Calculated properties

r²SCAN run on PaCuSi [P63/mmc, no. 194] finished: average Bader charge of Pa = 1.60 e, average Bader charge of Cu = -0.81 e, average Bader charge of Si = -0.79 e
r2SCAN+rVV10 run on BaAl3Br12 [R3c, no. 161] finished: average Bader charge of Ba = 1.57 e, average Bader charge of Al = 2.36 e, average Bader charge of Br = -0.72 e
r²SCAN run on Hf2Rh3Al9 [C2/c, no. 15] finished: average Bader charge of Hf = 1.31 e, average Bader charge of Rh = -4.64 e, average Bader charge of Al = 1.26 e
r²SCAN run on AgTa2O6 [P4/mmm] finished: average Bader charge of Ag = 0.87 e, average Bader charge of Ta = 3.09 e, average Bader charge of O = -1.17 e